At the rev-vdW-DF2//r²SCAN+rVV10 level, the etch step (*O)2HfF2 + HF(g) → (*O)HfF3 + *OH (HF breaking the Hf-O back bond; once the site has reacted with 1 HF; Hf in place of the reacting Si atom; the site also has a dative bond to *OH) on low-cristobalite SiO2(101) carrying 4.9 single silanol (≡Si–OH) sites per nm² (supercell cross-section 1.63 nm²) (remark: not checked against measurements; other bonds change too) shows a ΔE_r for the best of the sites examined (separated reactants to product) of -0.61 eV.